crystal & case & method & remark & BE(Hf 4f7/2) relative to E$_{vac}$ of the surface prior to adsorption (single-line experimental calibration) [eV] \\
\hline
hydroxylated m-HfO$_2$($\bar{1}$11) with terminal and bridging OH coverages of 2.3 and 2.3 nm⁻² & surface Hf atom (bonded to 6 O, and to C of the adsorbate; 1.9 Å below the adsorbate-free surface's top heavy atom) beside intact adsorbed CO, coverage = 0.76/nm2 & r²SCAN ΔSCF on r²SCAN+rVV10 geometries & its lab check passed, but had no case like this; its calibration, in a metal, may not carry over; less sure for a transition metal in a compound & 21.18 \\